First-principles data

TlSbTe$_{2}$ (P2$_{1}$/c, No. 14) by HSE06 → theoretical minimum direct band gap 0.59 eV, theoretical E$_{g}$ (with SOC) 0.49 eV
Mg$_{11}$Zn(NO$_{3}$)$_{2}$(OH)$_{14}$F$_{8}$ (P1, No. 1) by HSE06 → theoretical minimum direct band gap 4.70 eV
Cu$_{2}$CdSiP$_{4}$ (Pc, No. 7) by r²SCAN → theoretical minimum direct band gap 0.85 eV
Bi$_{2}$SnS$_{4}$ (Pnma, No. 62) by HSE06 → theoretical minimum direct band gap 1.35 eV, density ρ 5.96 g/cc, energy above the convex hull of competing phases 23 meV atom⁻¹